compound & space group & case & method & remark & energy measured from that of the P3m1 ordering with an unlike-pair fraction of 6% [meV atom⁻¹] \\
\hline
Mo2Se3Te & P3m1 & P3m1 order with 24% unlike pairs & PBE+D3(BJ) & - & -0.001 \\
W₂Se₃Te & P3m1 & P3m1 atomic arrangement with 24% mixed pairs & rev-vdW-DF2 & doubtful: it includes the strain energy of another functional's geometry & 0.072 \\